- orthorhombic WIn₂Ba₃O₉ (space group Immm): HSE06 calculated E_gap 3.82 eV
- tetragonal GaHg₂CuTe₄ (space group I4̄2m): HSE06 calculated E_gap 0.59 eV